DFT results

CsRb2Ge2Cl7 (C2/m) by r2SCAN+rVV10 shifted to the HSE06 gap → RI at 589 nm (close to the ab-plane normal) 2.03, refractive index at 589 nm for light polarized at 5° to a 2.18, refractive index along the b axis at 589 nm 2.22
YRhPdGe2 (P4/nmm) by r2SCAN → mean Bader effective charge Q_B of Y 1.80 e, mean Bader effective charge Q_B of Rh -0.71 e, mean Bader effective charge Q_B of Pd -1.03 e, mean Bader effective charge Q_B of Ge -0.03 e
PrPt (Pnma) by r2SCAN → DOS(E_F) 0.54 per eV per atom
CaYCuS3 (P21/m) by HSE06 → computed E_g^dir 1.57 eV, computed band gap including spin-orbit coupling 1.56 eV
K2GaCl4F (P4/mmm) by r2SCAN+rVV10 shifted to the HSE06 gap → optical absorption edge at 1 μm⁻¹ (direct transitions only) 5.37 eV, computed onset energy in excess of the band gap E_g 0.57 eV, optical absorption edge at 10 μm⁻¹ (direct transitions only) 6.95 eV, linear absorption coefficient (direct transitions, 589 nm) 0.00 per μm, theoretical maximum power conversion efficiency of a 0.5 μm thick solar cell from direct absorption 0.0 %
Ba3Be2[B4O9(OH)](BO3) (Cm) by r2SCAN → density-of-states mass of conduction electrons 0.68 m_e, N_c at 300 K 1.4e+19 per cm³, energy offset of the second conduction band from the first 1.15 eV, hole effective mass 3.6 m_e, hole density-of-states effective mass 3.3 m_e, valence-band effective DOS at 300 K 1.5e+20 per cm³
Cr4N (I41md) by r2SCAN (remark: metallic, and in good metals electrons carry most of the heat) → K/μ 1.26, longitudinal wave speed c_L 6.23 km/s, shear wave velocity 3.86 km/s, mean acoustic wave velocity 4.26 km/s, Debye temperature 552 K, minimum lattice contribution to the thermal conductivity 1.5 W m-1 K-1
CaCo4In6 (I-42m) by r2SCAN → occupation n_3d per Co atom 7.8, normalized first moment of the occupied Co 3d projected density of states about E_F -2.32 eV, occupation n_5s per In atom 1.3, normalized first moment of the occupied In 5s projected density of states about E_F -5.46 eV, occupation n_5p per In atom 2.2, normalized first moment of the occupied In 5p projected density of states about E_F -3.01 eV